Q: What does HSE give for P_Se in free-standing puckered monolayer SnSe?
A: The thermodynamically stable charge state with the Fermi level at mid-gap is -1 e, the largest stable q (signed) is 1 e and the smallest stable q (signed) is -1 e.